baddeleyite-type hafnium(IV) oxide, Cu_i–S_O pair, charge +1, on the O site with 3 Hf at 2.04 to 2.14 Å, atom: Cu with 4 O at 1.99 to 2.56 Å, 1 S at 2.20 Å and 3 Hf at 2.60 to 2.78 Å, part of the defect
functional: r2SCAN ΔSCF
remark: such values missed their lab check, which had only other elements
Cu 2p core-level shift with respect to Cu_Hf in the -3 charge state: 3.33 eV
initial-state term of ΔE_B(Cu 2p) (reference: Cu on the Hf site, defect charge -3): 3.75 eV
Cu 2p XPS shift due to final-state effects (referenced to copper substituting for hafnium in the -3 charge state): -0.42 eV